We ran r2SCAN meta-GGA on tetragonal (P42/nmc) ZrO2 with Ge on 3.12% of the cation sites and Ti on 3.12% of the cation sites (stress-free, one quasi-random Zr30GeTiO64 cell) (remark: not checked against measurements) and found that its calculated band gap (counting any defect levels) is 3.80 eV.
We ran LAK on r2SCAN geometries on an O atom (bonded to 1 In and 3 Zn; 3.02 Å from the defect) at interstitial H (charge -1; as H on metal; nearest metals Zn at 1.7 Å, In at 1.9 Å, Zn at 2.5 Å, In at 2.9 Å and Zn at 3.2 Å) in amorphous mixed oxide of indium, gallium and zinc in the atomic proportions 1:1:4 (remark: such values missed their lab check; a learned potential made the glass; usually not the lowest form at this charge) and found that its nuclear quadrupole coupling constant C_Q of ¹⁷O is -1.89 MHz.
We ran r2SCAN+rVV10 on butyl(dimethylamino)dimethylsilane adsorbed on clean W(110) surface (1.13 nm² supercell) (remark: crowded by its periodic images) and found that its difference in cell dipole moment, after minus before adsorption (positive if its positive end points outward) is 0.97 e Å, its adsorption-induced work function change is -1.54 eV, its zero-point energy correction to the adsorption energy is -0.03 eV and its entropy change upon adsorption within the harmonic approximation, T = 250 °C, p = 1 bar is -235 J/(mol K).
We ran r2SCAN + defect scattering theory on substitutional beryllium in Mo (space group Im3̄m, No. 229) and found that its dilute-limit defect resistivity per at.% is 5.45 μΩ cm per at.%.
When CaBe2Ge2-type SrPd₂Sb₂ (relaxed using the r2SCAN functional) is calculated with PBEsol + Boltzmann transport with a constant mean free path (remark: the same calculation in r2SCAN missed its lab check; so anisotropic that a polycrystal's value can lie far from the mean), the weak-field ordinary Hall coefficient at 295 K with the magnetic field along the a axis is 3.11 ×10⁻¹⁰ m³/C, the ordinary Hall resistivity per unit field ρ_H/B at 295 K for weak B along c (negative for electron-like conduction) is -1.64 ×10⁻¹⁰ m³/C and the direction-averaged ordinary low-field Hall coefficient R_H at 295 K (negative for electrons) is 1.53 ×10⁻¹⁰ m³/C.
We ran scalar-relativistic ωB97M-V on an isolated system of one neutral sulfur atom and one neutral lutetium atom (lowest-energy electronic solution found, classical scattering integral over the repulsive part of the pair potential, energy as E_CM) (remark: not checked against measurements) and found that its σ_MT(E = 100 eV) is 4.01 Å², its σ_MT(E = 300 eV) is 2.47 Å², its σ_MT(E = 1000 eV) is 1.30 Å² and its σ_MT(E = 3000 eV) is 0.668 Å².
When an O atom (bonded to 3 Ga; 2.30 Å from the defect) at an O vacancy (charge 0; the missing O was bonded to 4 Ga; nearest metals Ga at 1.5 Å, Ga at 1.8 Å, Ga at 2.3 Å, Ga at 2.3 Å and Ga at 3.4 Å) in Ga₂O₃ in the amorphous state is calculated with r2SCAN meta-GGA (remark: not checked against measurements; a learned potential made the glass; with the core hole its sign may differ), the initial-state oxygen 1s core-electron binding energy minus its mean value in the film without defects is 0.56 eV and the initial-state O 1s core-level binding energy shift relative to the same atom in the defect-free structure is 0.24 eV.
We ran r2SCAN+rVV10 on an adatom of O on free-standing monolayer SnS (puckered) (remark: not checked against measurements) and found that its binding energy of the free neutral atom to the sheet (positive if bound) is 3.98 eV.
We ran r2SCAN+rVV10 on rutile-phase TiO₂ containing 2 Al in place of Ti and 1 vacant O site per 8 formula units (lowest-energy configuration found, (101) film under +1% biaxial strain, space group P1) (remark: not checked against measurements) and found that its average bond length at the Al sites is 1.880 Å, its shortest bond distance involving aluminum is 1.781 Å, its effective co-ordination number of aluminum is 5.4, its maximum Al displacement from the ideal position is 0.28 Å, its average bond length at the Ti sites is 1.930 Å and its shortest bond distance involving titanium is 1.751 Å.
When CoSn-type RhPb (relaxed using the r2SCAN functional) is calculated with HSE06 hybrid DFT, the G/A (ballistic) across (0001) is 0.816 ×10¹⁵ S/m², the G/A (ballistic) across (101̄0) is 0.229 ×10¹⁵ S/m², the G/A (ballistic) across (112̄0) is 0.233 ×10¹⁵ S/m² and the G/A (ballistic) across (101̄1) is 0.618 ×10¹⁵ S/m².
When an m-Hf₀.₅Zr₀.₅O₂ (010) slab in vacuum (P21/c, 6 cation layers) (Hf planes alternating with Zr planes, HF coverage: 2 per 27 Å² cell on each face) is calculated with r2SCAN+rVV10 (remark: not checked against measurements; sensitive to the arrangement of H; the k-mesh can miss a band edge), the χ (bulk CBM, two-surface average) is 3.31 eV.
We ran HSE06 hybrid DFT on oxygen atom at a regular site near the amorphous HfO₂/amorphous In₃GaZn₂O₈ interface (2.0 Å into the amorphous HfO2 from interface 1, total charge +1, reaction: O-H → H on another O, sought towards the channel's middle) (remark: one path at one site in one model; the end differs between HSE06 and r2SCAN; not checked against measurements) and found that its ΔE_rxn is 0.50 eV.
When (1-ethyl-1,4-cyclohexadiene)(ethylbenzene)ruthenium adsorbed on a full inhibitor layer of butanethiol (bound by BuSH → C4H9S* + ½ H2; 5.7 per nm²), less one molecule per cell, on clean Ru(0001) surface (cell footprint 1.57 nm², gas pressure set to 10 Pa) is calculated with transition-state theory on rev-vdW-DF2//r2SCAN+rVV10 (remark: not checked against measurements; with estimated vibrations), the log10 of the equilibrium fractional coverage of the molecular (non-dissociated) precursor state at 250 °C, ignoring its reactions is -9.2.
We ran PBE0-D3(BJ)//ωB97X-D3(BJ) on the appearance of H⁺ from gaseous SiHClBr₂ under electron impact (co-products: SiClBr₂ + 2 e⁻) (remark: not checked against measurements) and found that its thermochemical reaction threshold ΔE(0 K) is 17.21 eV.
When one CH4 molecule in non-crystalline silicon oxycarbide containing 9 atom % C but no H (simulation cell Si₄₂C₁₀O₆₄) (at rest in the deepest energy well of a single cell, centered 3.44 Å from the closest atom of the undisturbed matrix, with a closest contact of 2.61 Å between H and O) is calculated with r2SCAN+rVV10 (remark: the glass is a bond-switching model), the overall charge on the molecule by Bader partitioning is 0.00 e, the max. bond length (molecule) is 1.093 Å, the maximum atomic displacement of the glass is 0.02 Å and the ΔE_strain of the amorphous host is 0.00 eV.
We ran DFT (PBEsol) on wurtzite ZnO:In with 12.5% cation-site substitution and 6.25% of cation sites vacant for charge compensation (relaxed lattice parameters and positions (zero stress), one Zn₃₉In₆O₄₈ SQS, no configurational averaging) (remark: not checked against measurements; the gap is narrow, which makes responses unsure) and found that its thickness-extensional coupling factor squared, k_t² is 10.1 %.
When a full inhibitor layer of acetic acid (bound by AcOH + OH* → C2H3O2* + H2O) on methylated a-SiO₂ slab modeling SiOCH, bearing 2.8 Si-CH₃ groups and 1.4 OH groups per nm² (lateral cell area 1.45 nm², 0.7 molecules per square nanometre) is calculated with r2SCAN+rVV10 (remark: another form might fill its gaps; one patch of a glass that a learned potential made; the slab may have a lower form), the vdW surface coverage fraction is 0.12, the maximum gap diameter, d_max is 12.2 Å and the mean h_top of the molecules, measured from the surface is 2.2 Å.
When gaseous MnCl(CO)4 (name: tetracarbonylchloromanganese) is calculated with ωB97M-V//ωB97X-D3(BJ), the cation energy change on optimisation from the neutral molecule's geometry is -1.45 eV and the energy change on structural relaxation of the anion after vertical electron attachment is -0.29 eV.
When a surface Ir atom (bonded to 9 Ir, and to C of the adsorbate; 0.1 Å above the adsorbate-free surface's top heavy atom; one of 2 alike) beside reacted InMe3 (split into CH3In (on Ir) and 2 × CH3 (on Ir)) on clean Ir(111) surface (surface concentration Γ = 0.98 nm⁻²) is calculated with RPBE ΔSCF on r2SCAN+rVV10 geometries (remark: its lab check passed, but had no case like this; other products may be lower), the E_B(Ir 4f7/2) (E_F = 0, calibrated to one experimental line) is 60.50 eV and the Ir 4f7/2 relative binding energy (substrate line set to zero) is -0.31 eV.
When MoF6 adsorbed on clean Cu(111) surface (cell footprint 0.88 nm², gas pressure set to 10 Pa) is calculated with transition-state theory on r2SCAN+rVV10, the log10 of the equilibrium fractional coverage of the molecular (non-dissociated) precursor state at 250 °C, ignoring its reactions is 0.0.
When an In atom (bonded to 5 O; 3.26 Å from the defect) at interstitial H (charge +1; as a hydroxyl; nearest metals In at 2.6 Å, In at 2.6 Å, In at 2.7 Å, In at 3.1 Å and In at 3.3 Å) in amorphous mixed oxide of indium, gallium and zinc in the atomic proportions 3:1:2 is calculated with r2SCAN meta-GGA (remark: such values missed their lab check, which had only other elements; a learned potential made the glass; the sign means little, as η is near 1), the indium-115 quadrupolar coupling C_Q is -174 MHz and the asymmetry parameter η of the electric field gradient tensor is 0.98.
When an unsupported (111) film with a thickness of 1.76 nm, made of Rh (space group Fm3̄m, No. 225) (8 layers of atoms, upper face decorated with ordered oxygen adatoms (8 nm⁻²), J ∥ [101̄], T = 300 K) is calculated with PBEsol on rescaled r2SCAN geometries (remark: not checked against measurements; functionals differ widely on its moments), the ballistic-limit G/W is 34.7 G₀/nm, the G_ballistic/A is 1.54 ×10¹⁵ S/m², the specific ballistic conductance (G/A) divided by its bulk value is 0.663 and the relative conductivity σ/σ_bulk (constant-τ approximation, same τ for both) is 0.446.
When SiBrN(CH₃)₂(a) → SiN(CH₃)₂(a) + Br(a) on the Si-terminated (112) face of the tetragonal polymorph of WSi₂ is calculated with RPBE//rev-vdW-DF2, the E_a from the adsorbed reactant is 0.23 eV.
We ran scalar-relativistic CCSD(T) on the Fe–Fe pair (neutral atoms, isolated) (lowest-energy electronic solution found, classical scattering integral over the repulsive part of the pair potential, energy as E_CM) (remark: not checked against measurements; less sure, as one determinant describes the pair poorly) and found that its σ_MT(E = 100 eV) is 2.91 Å², its σ_MT(E = 300 eV) is 1.84 Å², its σ_MT(E = 1000 eV) is 1.02 Å² and its σ_MT(E = 3000 eV) is 0.541 Å².
We ran DD-RSH-CAM on aluminum-site chromium in zinc-blende AlSb (remark: this charge state isn't settled) and found that its Cr–Sb nearest-neighbour bond length for charge -2 is 2.68 Å and its chromium displacement from the lattice site in the -2 charge state is 0.06 Å.
When SiHN(CH₃)₂* on Si-terminated TiSi(210) (cell axes b < c < a) is calculated with RPBE//rev-vdW-DF2 (remark: the same calculation in rev-vdW-DF2 missed its lab check), the ΔE_form (ref. CH₄(g), NH₃(g), SiH₄(g), H₂(g)) is 1.83 eV.
When the reaction O-H* + Hf(NEtMe)4 → O-Hf(NEtMe)3* + HNEtMe (Hf(NEtMe)4 = tetrakis(ethylmethylamido)hafnium) at a full inhibitor layer of acetic acid (bound by AcOH + OH* → C2H3O2* + H2O; 6.7 per nm²), less one molecule per cell, on amorphous HfO₂ film surface with an areal OH density of 6.7/nm² (1.19 nm² supercell) is calculated with r2SCAN+rVV10 (remark: not checked against measurements; a surface atom is drawn up, over an unknown barrier; one patch of a glass that a learned potential made; the separated products may be too high), the net reaction energy with reactants and products at infinite separation is -0.94 eV.
We ran r2SCAN on HSE06 geometries on the complex formed by substitutional platinum and interstitial oxygen in diamond cubic Si (charge -1, spin 1/2, about Cs symmetry, nucleus: Si with 1 Pt at 2.34 Å and 3 Si at 2.34 to 2.36 Å, 2.34 Å from the atom with the most spin, mean of 2 alike) (remark: sensitive to the k-mesh; rough, as it's sensitive to the k-mesh; the isotropic part lacks core polarization) and found that its ²⁹Si isotropic hyperfine coupling constant is -92.4 MHz and its silicon-29 dipolar hyperfine coupling constant (A∥ − A_iso)/2 is -15.9 MHz.
We ran HSE06 on r2SCAN geometries on Na interstitial in a-SrTiO₃ (charge state q = +1, electron chemical potential at midgap, average over the cells' most stable sites) (remark: not checked against measurements; a learned potential made the glass) and found that its incorporation energy relative to an isolated Na atom is -2.77 eV.
We ran r2SCAN meta-GGA on the fcc Cu(111) / 3 atomic planes of Ta-terminated WC-type TaN(0001) / fcc Cu(111) junction (films in order from the bottom, supercell of 4/3/4 surface cells, strained ≤ 0.4% to match, close-packed rows of each film at 30° then 30° to those of the film below, lower and upper leads as twin variants) (remark: an idealized interface) and found that its interfacial interlayer distance at the lower Cu/TaN interface is 2.31 Å, its smallest copper-nitrogen distance between the lower Cu and the TaN is 3.80 Å and its smallest copper-tantalum distance between the lower Cu and the TaN is 2.54 Å.
When Al(N(CH3)2)2Cl adsorbed on Al-terminated γ-TiAl(110) is calculated with rev-vdW-DF2 (remark: this method missed its lab check), the adsorption energy, with more negative values meaning stronger binding is -2.84 eV and the energy of formation from Al(s), CH₄(g), NH₃(g), HCl(g) and H₂(g) is -0.66 eV.
We ran r2SCAN meta-GGA on an O atom (bonded to 1 In, 1 Ga and 1 Zn; 3.30 Å from the defect) at interstitial H (charge -1; as H on metal; nearest metals In at 1.8 Å, Ga at 2.7 Å, Zn at 2.8 Å, Ga at 3.1 Å and In at 3.3 Å) in InGaZnO₄ (amorphous, low density, 4.75 g/cm³) (remark: not checked against measurements; a learned potential made the glass; usually not the lowest form at this charge; without the cell's charged background, about 0.2 eV higher per unit of positive charge; with the core hole its sign may differ) and found that its initial-state oxygen 1s core-electron binding energy minus its mean value in the film without defects is 0.17 eV and its initial-state O 1s core-level binding energy shift relative to the same atom in the defect-free structure is 0.02 eV.